Simulation summary

formula; symmetry; system; theory; remark; result
BiN₂STi₄; P-6m2; -; HSE06; -; theoretical band gap 0.0 eV
Al₆GaN₈Y; P-42m; Ba atom occupying an Y lattice site (Ba_Y), 1 in 4; RS-DDH; -; "theoretical widest gap near the Fermi level 2.502 eV; theoretical gap between filled and empty levels 0.947 eV; net spin moment of the cell 1 μB; largest spin moment on one atom 0.169 μB"
AgPt(10-11) slab; R-3m; 7.2 Å film; r²SCAN; -; surface energy 1.5 J/m2
ordered Ga₀.₅Al₀.₅N(100) slab; Pca2₁; 8.2 Å film; r²SCAN; -; ionization potential 5.8 eV
CoIr₃; P-6m2; -; vdW-DF2; -; "density of states within about 0.4 eV of the Fermi level 1.255 states/eV per atom; spin polarisation near the Fermi level -1.03 %; largest spin moment on one atom 1.512 μB"
Cl₆CsInV(11-20) slab; P312; 13.0 Å film; HISS; not the ground state; largest spin moment on one atom 2.640 μB
CdO₆Zn₅; C222; S atom occupying an O lattice site (S_O) (next to 1 Cd and 3 Zn), 1 in 12; HSE06; -; "theoretical widest gap near the Fermi level 1.766 eV; theoretical gap between filled and empty levels 1.766 eV"
B₄MnNbTa(010) slab; Imm2; 6.4 Å film; HSE06; -; theoretical band gap 0.0 eV
HfVS2Se2; -; In substituting for V in a sheet, 1 in 6; HSE06; -; "density of states within about 0.4 eV of the Fermi level 0.146 states/eV per atom; spin polarisation near the Fermi level 21.97 %; net spin moment of the cell 4.588 μB; largest spin moment on one atom 1.110 μB"
lithium indium diphosphate (LiInP₂O₇); P2₁; Zn atom occupying an In lattice site (Zn_In), 1 in 4; B1WC; -; "theoretical widest gap near the Fermi level 5.121 eV; net spin moment of the cell 1 μB; largest spin moment on one atom 0.230 μB"
germanium disulfide (GeS₂); Fdd2; (010) face, 15.0 Å film; r²SCAN; -; theoretical smallest direct gap 2.010 eV
Cs2PbSn2Te4; C2/m; neutral Sn-on-Te antisite (5-fold site), 27-atom cell, from the pure elements; PBEsol; -; formation energy 2.2 eV